Computed values

According to r²SCAN, HfZrTi6N8 in Fm-3m has a bulk modulus B of 285 GPa.

At the r²SCAN+rVV10 level, Hf15N16 in P-3m1 shows a bulk modulus B of 264 GPa.

At the r²SCAN level, trigonal In4Mg3N6 in P-3m1 shows a bulk modulus B of 128 GPa.

According to r²SCAN, orthorhombic zinc molybdate in Cmcm has a bulk modulus B of 69 GPa.

According to r²SCAN, tetragonal ThCr4La11N20 in P4 has a bulk modulus B of 125 GPa.

According to r²SCAN, rhombohedral InRh6Ru9MgLa3As48 in R-3 has a bulk modulus B of 127 GPa.

According to r²SCAN, orthorhombic Ni3Ce in Immm has a bulk modulus B of 120 GPa.

At the r²SCAN level, orthorhombic TaGaZn2N4 in Pbca shows a bulk modulus B of 167 GPa.